Computed values

We ran SevenNet-0 (machine-learned potential) on the ordered Sc0.5Al0.5N (010) surface (C2/m, No. 12) (7.6 Å film) and found that its surface energy γ is 2.38 J/m^2.